DFT results

* Ge, complex formed by a substitutional C atom and a substitutional In atom, at the measured lattice, charge -1, atom: Ge with 1 C at 2.05 Å and 3 Ge at 2.48 to 2.51 Å, 2.1 Å from the defect: PBEsol ΔSCF on r²SCAN geometries (remark: such values missed their lab check; one k-point can split like atoms by about 0.3 eV) core-level Ge 2p binding-energy shift (relative to the perfect crystal) 0.09 eV
* GeO2 on Ge(001), Ge atom (bonded to 1 O at 1.79 Å and 3 Ge at 2.47 to 2.51 Å; 1.5 Å from the defect's centre; 0.9 Å into the amorphous GeO2 from the interface) at an O vacancy (charge 0; 1.5 Å into the amorphous GeO2 from the interface) in a stack: r²SCAN ΔSCF on HSE06 geometries (remark: atoms' shifts narrowly missed their lab check; one small model of the interface) core-level Ge 2p binding-energy shift (relative to the same atom without the defect) -0.16 eV
* commensurately grown Si0.5Ge0.5 on the (001) surface of silicon, Ge atom (bonded to 3 Si at 2.41 to 2.56 Å; 2.1 Å from the defect's centre; 0.7 Å into the Si0.5Ge0.5 from the interface) at a Si vacancy (charge 0; 2.1 Å into the Si0.5Ge0.5 from the interface) in a stack: PBEsol ΔSCF on HSE06 geometries (remark: atoms' shifts narrowly missed their lab check; one small model of the interface) core-level Ge 2p binding-energy shift (relative to the same atom without the defect) -0.27 eV, initial-state part of the Ge 2p shift (relative to the same atom without the defect) 0.05 eV, final-state (screening) part of the Ge 2p shift (relative to the same atom without the defect) -0.32 eV